Task: estimate the DFT-r2SCAN result for NbRhPt4 [Cmmm].
Answer: reflectance (450 nm) 65 %, reflectance (550 nm) 64 %, reflectance (633 nm) 64 % and reflectance (650 nm) 64 %

Q: What does r²SCAN + SOC give for Br2Cl2Fr2Pb [I4/mmm, tetragonal]?
A: The r2SCAN gap with the coupling is 1.97 eV.